r2SCAN gives Au2NbMg in No. 123 an average QTAIM charge of Mg of 1.59 e, an average QTAIM charge of Nb of 1.11 e and an average QTAIM charge of Au of -1.35 e.
r2SCAN+rVV10 predicts that C9H8N2O in P-1 has an average QTAIM charge of C of 0.31 e, an average QTAIM charge of H of 0.13 e, an average QTAIM charge of O of -1.21 e and an average QTAIM charge of N of -1.29 e.
r2SCAN predicts that NbZnGa in P4/nmm has an average QTAIM charge of Nb of 0.85 e, an average QTAIM charge of Zn of -0.13 e and an average QTAIM charge of Ga of -0.72 e.
r2SCAN+rVV10 gives Fe2RbSe3 in No. 63 an average QTAIM charge of Rb of 0.83 e, an average QTAIM charge of Fe of 0.85 e and an average QTAIM charge of Se of -0.85 e.
r2SCAN+U gives SrLaCoMnO6 in Cm an average QTAIM charge of Sr of 1.62 e, an average QTAIM charge of La of 2.17 e, an average QTAIM charge of Co of 1.75 e, an average QTAIM charge of Mn of 1.99 e and an average QTAIM charge of O of -1.25 e.
r2SCAN predicts that PdTe in R3m has an average QTAIM charge of Pd of -0.11 e and an average QTAIM charge of Te of 0.11 e.
r2SCAN gives SnZnMg2F8 in No. 65 an average QTAIM charge of Mg of 1.80 e, an average QTAIM charge of Zn of 1.52 e, an average QTAIM charge of Sn of 1.69 e and an average QTAIM charge of F of -0.85 e.
r2SCAN+rVV10 predicts that Cs4SnCl6 in R-3c has an average QTAIM charge of Cs of 0.86 e, an average QTAIM charge of Sn of 1.29 e and an average QTAIM charge of Cl of -0.79 e.
r2SCAN+rVV10 predicts that Sr2ScGaTe5 in Cmc21 has an average QTAIM charge of Sr of 1.49 e, an average QTAIM charge of Sc of 1.71 e, an average QTAIM charge of Ga of 0.67 e and an average QTAIM charge of Te of -1.07 e.
r2SCAN gives Zn6PdMg in No. 12 an average QTAIM charge of Mg of 1.59 e, an average QTAIM charge of Pd of -0.83 e and an average QTAIM charge of Zn of -0.13 e.
r2SCAN+U gives V9O22 in No. 11 an average QTAIM charge of V of 2.31 e and an average QTAIM charge of O of -0.94 e.
r2SCAN+rVV10 predicts that gadolinium arsenide (GdAs) in No. 225 has an average QTAIM charge of Gd of 1.70 e and an average QTAIM charge of As of -1.70 e.
r2SCAN gives BaSr4Ca2 in C2/m an average QTAIM charge of Ba of 0.32 e, an average QTAIM charge of Sr of 0.31 e and an average QTAIM charge of Ca of -0.78 e.
r2SCAN gives CuPtSc2 in No. 123 an average QTAIM charge of Sc of 1.59 e, an average QTAIM charge of Pt of -2.04 e and an average QTAIM charge of Cu of -1.15 e.
r2SCAN gives NpK2Cs3O6 in No. 12 an average QTAIM charge of Cs of 0.82 e, an average QTAIM charge of K of 0.84 e, an average QTAIM charge of Np of 2.86 e and an average QTAIM charge of O of -1.17 e.
r2SCAN predicts that Co4La2Ge3Sb in No. 99 has an average QTAIM charge of La of 1.52 e, an average QTAIM charge of Co of -0.21 e, an average QTAIM charge of Ge of -0.54 e and an average QTAIM charge of Sb of -0.59 e.